| compound | space group | theory | E_form [eV/atom] |
|---|---|---|---|
| IrTiSi2 | Pmn2_1, No. 31 | PBEsol | -0.66 |
| TiSO | Cmmm, No. 65 | PBEsol | -2.11 |